Calculated properties

Task: estimate the r2SCAN result for InGe2 (I41/amd).
Answer: density 5.43 g/cm³, energy above competing phases 115 meV/atom, cohesive energy 3.27 eV/atom and states at Fermi level 0.26 per eV per atom

Task: estimate the r2SCAN result for TiMo2In (P4/nmm).
Answer: density 8.28 g/cm³, energy above competing phases 61 meV/atom, cohesive energy 4.71 eV/atom and states at Fermi level 0.59 per eV per atom

Task: estimate the r2SCAN+rVV10 result for Na4CdO3 (Imm2).
Answer: shear modulus 27 GPa and Young's modulus 69 GPa

Task: estimate the r2SCAN+rVV10 result for As4Te4ICl3 (R3m).
Answer: shear modulus 15 GPa and Young's modulus 37 GPa

Q: What does r2SCAN give for Mg7B (P-3m1)?
A: The density is 1.88 g/cm³, the energy above competing phases is 7 meV/atom, the cohesive energy is 2.30 eV/atom and the states at Fermi level is 0.32 per eV per atom.

Task: estimate the r2SCAN+rVV10 result for Mg2Fe2Se5 (Pmmn).
Answer: energy of formation -0.80 eV/atom

Q: What does r2SCAN give for MoNiIrSi2 (P21/m)?
A: The energy of formation is -0.51 eV/atom.

Task: estimate the r2SCAN+rVV10 result for Ag2Be2SnS5 (Cc).
Answer: volume 19.4 Å³/atom

Q: What does r2SCAN give for TiNi6Si (Fm-3m)?
A: The net moment is 0.00 μB/atom.

Task: estimate the r2SCAN+rVV10 result for GeSe3S (Pna21).
Answer: energy of formation -0.19 eV/atom

Q: What does a learned potential, Reuss's bound at 300 K, on a structure that the potential relaxed and DFT didn't give for BiOF (P4/nmm)?
A: The Reuss bulk modulus at 300 K by a learned potential is 118.4 GPa.

Task: estimate the r2SCAN result for GdSc4Fe5 (211) (P4/m).
Answer: work function 3.47 eV